Calculated properties

LaPdZnGa2 (I-4m2) by PBEsol -> average volume per atom 19 Å3/atom
Ti8Si2CN3 (No. 8) by PET-OMAD-S (machine-learned potential) -> average volume per atom 12 Å3/atom